With DFT (r2SCAN), we obtain for the (114) facet of tetragonal Pd12InBi3 (P4/mmm) a WF of 4.53 eV.

Calculations on Ra4In6O13 (Iba2) with a search for surface states (r²SCAN) yield a calculated E_g(surface, semilocal) of 0.91 eV.

With r²SCAN+rVV10, we obtain for rhombohedral RhAl31Sb8As24 (R3m) a total magnetic moment per atom of 0.00 Bohr magnetons per atom.

Calculations on tetragonal Eu2OsH5 (I4mm) with DFT (r2SCAN) yield a crystal density of 8.13 g/cm^3, an energy above the lowest-energy combination of other phases of 65 meV per atom, an atomization energy per atom of 3.59 eV per atom and a DOS at the Fermi level of 0.47 per eV per atom.

With r²SCAN+rVV10, we obtain for triclinic InRe4C14O14I3 (P-1) a modulus of rigidity (G) of 3 GPa and a Young's modulus E of 7 GPa.

With DFT (r2SCAN), we obtain for the (10-12) facet of hexagonal AlHf4N3 (P63/mmc) a WF of 3.26 eV.

Calculations on a neutral Cd vacancy in orthorhombic Cd2ZnTe2S (Cmc21) with r²SCAN+rVV10 yield a change in net magnetic moment per vacancy of 0.00 μ_B.

Calculations on orthorhombic Ho4Ni3Zn (Pmm2) with DFT (r2SCAN) yield a ΔE_f of -0.41 eV per atom.

With DFT (r2SCAN), we obtain for the (103) facet of orthorhombic Y2In (Pnma) a WF of 3.29 eV.

Calculations on the (221) facet of orthorhombic divanadium carbide (Pbcn) with DFT (r2SCAN) yield a WF of 3.21 eV.

With RPBE, we obtain for the (10-12) facet of trigonal BaY2Se3 (P-3m1) a ΔE_ads(H2O) at the RPBE level of -0.47 eV.

Calculations on trigonal NaMnCrF6 (P321) with r²SCAN+U yield a ΔE_f of -3.05 eV per atom.